DFT results

Compound  Symmetry  System  Functional  Result
Ag2IBr  #122  -  r²SCAN+rVV10  crystal density 5.48 g/cm³; E_compound − E_competing phases 49 meV atom⁻¹; cohesive energy of the solid 2.62 eV atom⁻¹
Mg6Pd3Sn  #123  -  phonons alone in r²SCAN, at 300 K  r2SCAN electron mean free path at room temperature 12.6 nm
CaLaAgSe2S  #63  (130)-oriented surface  r2SCAN  surface energy σ 0.54 J/m^2
ZrCuSiAs-type LaZnAsO  -  -  r2SCAN  bulk elastic modulus 75 GPa
shandite Co3InSnS2  -  temperature: 300  r2SCAN  lattice thermal conductivity along the most conductive direction at room temperature (BTE, r2SCAN) 6.42 W/mK; κ_L (avg., isotopically pure, 300 K, r2SCAN-BTE) 5.58 W/mK; four-phonon (4ph) share of scattering among the phonons responsible for heat transport at room temperature from the Peierls–Boltzmann equation in r2SCAN 11.9 %; phonon mean free path at 50% cumulative lattice thermal conductivity at room temperature (BTE, r2SCAN) 15.4 nm; lattice contribution to the thermal conductivity along a at room temperature (Boltzmann transport, r2SCAN functional) 6.42 W/mK; lattice contribution to the thermal conductivity along b at room temperature (Boltzmann transport, r2SCAN meta-GGA) 6.42 W/mK
GdTiMoO6  #14  -  r²SCAN+U  crystal density 6.19 g/cm³; E_compound − E_competing phases 19 meV atom⁻¹
GeSi7C8  #5  -  a thermal average over PBEsol's bands (fitted to HSE06's)  electron conductivity mass m*_c from the HSE06 band structure 0.298 m₀; hole conductivity effective mass (HSE06 bands) 0.653 m₀
MnFeCo4AlSi  #123  -  r2SCAN  magnetic moment per atom 1.25 Bohr magnetons per atom